Calculated properties

Task: estimate the HSE06 on r²SCAN geometries result for a Ga atom (bonded to 4 O; 2.60 Å from the defect) at an O vacancy holding one H (charge -1; as H on metal; the missing O was bonded to 3 Ga; nearest metals Ga at 1.5 Å, Ga at 1.7 Å, Ga at 2.1 Å, Zn at 3.6 Å and Ga at 3.6 Å) in a-GaZnO (Ga:Zn = 2:1) (remark: such values missed their lab check; a learned potential made the glass; metals trap two of the electrons).
Answer: C_Q (e²qQ/h) of ⁷¹Ga 14.9 MHz

Q: What does r²SCAN+rVV10 give for a single Ge atom adsorbed on a suspended h-BN monolayer (remark: not checked against measurements)?
A: The binding energy of the free neutral atom to the sheet (positive if bound) is 0.67 eV.

Task: estimate the transition-state theory on r²SCAN+rVV10 result for one triplet O2 molecule in non-crystalline MgAl₂O₄ (at one cell's bottleneck, in a ring of 3 Al, 2 Mg and 5 O atoms, centred 1.61 Å from the nearest atom of the undisturbed glass, closest contact O to O 2.21 Å) (remark: not checked against measurements; a learned potential made the glass; bonds of the glass change; the search can miss sites where the gas takes an electron or reacts; for the intact gas, which may also react with the glass; the gas is partly an ion, which semilocal DFT favours; a lower path may be missing; uncertain by an order of magnitude or more; a real film may be far more permeable).
Answer: log10 permeability coefficient (mol m⁻¹ s⁻¹ Pa⁻¹) for that cell at 25 °C, dilute gas -69.5, log10 permeability coefficient (mol m⁻¹ s⁻¹ Pa⁻¹) for that cell at 200 °C, dilute gas -49.6 and log10 permeability coefficient (mol m⁻¹ s⁻¹ Pa⁻¹) for that cell at 400 °C, dilute gas -39.5

Q: What does r²SCAN ΔSCF on r²SCAN+rVV10 geometries give for a surface O atom (bonded to H, and to Si of the adsorbate; donating an H bond to O; 0.3 Å above the adsorbate-free surface's top heavy atom) beside reacted SiHCl3 (split into Cl3HOSi (with OH from the slab, with no bond to the surface) and H (on Si)) on Si0.5Ge0.5(100), with OH on each dimer's Si and H on its Ge, on alternate sides of the row (coverage 0.82 per nm²) (remark: its lab check passed, but had no case like this; one random arrangement of the alloy; other products may be lower)?
A: The O 1s core ionization energy (relative to the vacuum level of the surface with no adsorbate, calibrated using one experimental peak) is 536.93 eV.

Q: What does optB88-vdW//rev-vdW-DF2 give for the reaction Cu(acac)2(g) + 3 O3(g) → Cu(s) + 2 CH3C(O)CHO(g) + 2 CH2CO(g) + 3 O2(g) + H2O(g) (acac: acetylacetonate) (remark: this method missed its lab check, putting depositions too far uphill)?
A: The reaction energy (electronic) is -5.47 eV, the Δ_rG at 200 °C, p_i = 1 bar for every gas is -9.06 eV, the Δ_rG at 300 °C, p_i = 1 bar for every gas is -9.74 eV and the Δ_rG at 400 °C, p_i = 1 bar for every gas is -10.42 eV.

Task: estimate the r²SCAN with HSE06 band edges result for an Er atom occupying a Sr lattice site (Er_Sr) in Aurivillius-phase strontium bismuth tantalum oxide (No. 36) (under the most favourable growth conditions for the dopant, Δμ_Er = -6.69 eV and Δμ_Sr = -5.08 eV relative to the elemental phases) (remark: the guest's 4f shell is frozen; not checked against measurements).
Answer: energy of formation for net charge +1 with the electron chemical potential at the VBM -2.24 eV and E_form (E_F at midgap) -0.35 eV

Task: estimate the rev-vdW-DF2 result for a bilayer of GaSe-type Ga2SeTe (Te-Ga-Ga-Se from the bottom) on SnSe2 sliding from AbC AccA to AbC BaaB stacking (sites lettered from the bottom, anions in capitals, strained to a common lattice) (remark: not checked against measurements; rough, as the gap is nearly or fully closed).
Answer: shift in the vacuum electrostatic potential step, Δ(V_above − V_below) 7.5 mV and reversible 2D polarisation P_⊥ (half the absolute change in perpendicular dipole moment per unit area) 0.033 pC/m

Q: What does ωB97X-D3(BJ) give for the gas-phase abstraction reaction of CoCl₂ with SiCl₃ to give CoCl and SiCl₄?
A: The ΔS_rxn at 298 K and 1 bar is -30.2 J/(mol K) and the ZPE contribution to the enthalpy of reaction is 2.5 kJ mol⁻¹.

Task: estimate the HSE06 on r²SCAN geometries result for a Zn atom (bonded to 4 O at 1.94 to 2.04 Å) in a-InZnO (In:Zn = 1:2) (no defects, quench #6) (remark: such values missed their lab check; a learned potential made the glass; the sign means little, as η is near 1).
Answer: ⁶⁷Zn quadrupole coupling constant (C_Q) -20.0 MHz

Task: estimate the B2GP-PLYP-D3(BJ)//ωB97X-D3(BJ) result for the gas-phase dissociative electron attachment e⁻ + CrO2H(NMe2) → CrO2(NMe2)⁻ + H (remark: not checked against measurements; the double hybrid and the other functionals disagree).
Answer: thermochemical threshold at 0 K 1.84 eV

Task: estimate the HSE06 result for the Li-vacancy pair (Li_Zn–V_Zn) in wurtzite zinc monoxide (charge -1, spin 1, about C1 symmetry, nucleus: Zn with 4 O at 1.94 to 2.00 Å, 5.33 Å from the atom with the most spin) (remark: the isotropic part lacks core polarization).
Answer: isotropic hyperfine coupling constant of ⁶⁷Zn -9.08 MHz and ⁶⁷Zn anisotropic hyperfine constant b (A∥ = a + 2b) -0.83 MHz

Task: estimate the PBEsol ΔSCF on r²SCAN+rVV10 geometries result for a C atom (bonded to 2 C and F; one of 2 alike) of intact adsorbed hexafluorobutadiene on bare Ge(100) p(2×2) surface with tilted dimers (surface concentration Γ = 0.78 nm⁻²) (remark: its lab check passed, but had no case like this; less sure, as electrons probably drifted into a level that the hole pulls down).
Answer: C 1s core ionization energy (relative to the vacuum level of the surface with no adsorbate, calibrated using one experimental peak) 291.55 eV

Q: What does optB88-vdW//rev-vdW-DF2 give for bond scission in SiH₂OCH₃* yielding SiHOCH₃* + H* on Si-terminated HfSi(210) (axes chosen so that b < c < a) (remark: not checked against measurements)?
A: The reaction energy at infinite separation of the adsorbed species is 0.11 eV.

Q: What does r²SCAN+rVV10 give for Be+Si co-substituted GaN in the zinc blende structure (cation site fractions: Be 25%, Si 25%) (σ = 0, single SQS configuration, Ga₂₄Be₁₂Si₁₂N₄₈) (remark: not checked against measurements)?
A: The lattice constant a is 4.282 Å.

Q: What does HSE06 give for the vacancy-H pair (V_Ga–Hᵢ) in zincblende gallium monophosphide (No. 216) (charge -1, spin 1/2, about Cs symmetry, nucleus: Ga with 4 P at 2.35 to 2.38 Å, 2.35 Å from the atom with the most spin) (remark: the isotropic part lacks core polarization)?
A: The A_iso(⁶⁹Ga) is -54.0 MHz and the dipolar hyperfine coupling T(⁶⁹Ga) (A∥ = A_iso + 2T) is -1.46 MHz.

Task: estimate the LC-ωPBE-D3(BJ)/SMD//B3LYP-D4 result for the Si–Si cleavage step in silicon wet etching by aqueous OH⁻ with N(CH₃)₄⁺ (cluster model SiF₃-SiH₃) (3 additional explicit water molecules, 1 M preassociated etchant, associative pathway) (remark: this method missed its lab check; no saddle was found, so a constrained structure stands in for it).
Answer: ΔG at 25 °C from the separated reactants to the first transition state (Si–O bond formation with hydrogen transfer) 35.9 kJ mol⁻¹

Q: What does r²SCAN molecular dynamics give for the recoil ejection of OH from the surface of (101) face of α-cristobalite SiO₂ carrying 2.4 OTMS and 2.4 OH per nm² (individual trajectory after a 7.402 eV surface-normal kick toward the vacuum on OH as a whole, linked to the slab by 1 O–Si bond, its O located 4.38 Å below the uppermost atom, 1.63 nm² cell at 0 K)?
A: The increase in potential energy at t = 6.15 fs is 1.83 eV, the increase in potential energy at t = 13.6 fs is 3.80 eV, the increase in potential energy at t = 22.52 fs is 5.05 eV, the increase in potential energy at t = 34.52 fs is 5.64 eV, the increase in potential energy at t = 49.52 fs is 6.05 eV and the increase in potential energy at t = 67.52 fs is 6.35 eV.

Task: estimate the rev-vdW-DF2//r²SCAN+rVV10 result for rutile SnO₂ (110), bare to start, with adsorbed H at 9.3 per nm² (1.29 nm² supercell) (remark: a rebuilt layer, which a real surface needn't reach; sensitive to the slab's thickness).
Answer: vacuum level shift relative to the unmodified surface, referenced to the electrostatic potential deep in the slab -2.47 eV

Q: What does HSE06 on r²SCAN+rVV10 geometries give for monoclinic (P21/c) ZrO₂ with Nb on 6.25% of cation sites and N on 3.12% of anion sites (σ = 0, single SQS configuration, Zr₃₀Nb₂O₆₂N₂) (remark: not checked against measurements)?
A: The theoretical VBM–CBM gap (counting any defect levels) is 4.42 eV.

Task: estimate the RPA@PBEsol//r²SCAN+rVV10 result for the reaction O(surface) + H2S(g) → S(surface) + H2O(g) on initially bare tetragonal SrTiO3(001), SrO-ended, after replacing 2.5 O per nm² by S (1.21 nm² supercell) (remark: not checked against measurements).
Answer: mean ΔE_rxn from zero up to this coverage -1.14 eV

Task: estimate the PBEsol ΔSCF on r²SCAN+rVV10 geometries result for a C atom (bonded to 2 H, C and Ga; one of 3 alike) of intact adsorbed GaEt3 on bare anatase-phase TiO₂ (101) substrate (surface concentration Γ = 0.86 nm⁻²) (remark: not checked against measurements).
Answer: ΔBE(C 1s) relative to C bonded to 2 H, C and Ga in gaseous GaEt3 -1.06 eV

Q: What does a mean-field microkinetic model on optB88-vdW//rev-vdW-DF2 (worse than guessing on published processes) give for thermal NiCp(NO)/O₂/NH₃ ALD of Ni on Ni(111) (doses: 10 Pa for 2 s then 100 Pa for 10 s then 100 Pa for 10 s, with 5 s purges) (remark: this model missed its lab check; the model has no sink for the precursor's carbon, so any that stays limits growth; no sign that the precursor is stable; saturation is unsure, as dense layers rebuild the surface)?
A: The high-temperature end of the ALD window for a scan from 50 to 400 °C is 400 °C.

Q: What does PBE0-D3(BJ)/SMD//B3LYP-D4 give for the aqueous cleavage of the Si-Ge bond of Si(GeH3)(OH)2-GeH3 (a cluster model of SiGe) by water (2 further explicit waters, in pure water, an alternative to the lowest path found, direct path with no adduct) (remark: this method missed its lab check; ωB97M-V's barriers for Ge and SiGe are far above those from measured etch rates)?
A: The Gibbs free energy of activation ΔG‡ at 25 °C for the greatest climb from the reactants or any previously reached minimum is 86.3 kJ mol⁻¹.

Q: What does HSE06 on r²SCAN geometries give for an O atom (bonded to 3 Ga; 2.88 Å from the defect) at interstitial H (charge +1; as a hydroxyl; nearest metals Ga at 2.3 Å, Ga at 2.4 Å, Ga at 2.5 Å, Ga at 2.6 Å and Ga at 3.4 Å) in a-GaZnO (Ga:Zn = 5:1) (remark: such values missed their lab check; a learned potential made the glass; includes a lasting rearrangement of the glass)?
A: The ¹⁷O QCC (C_Q) is 6.73 MHz.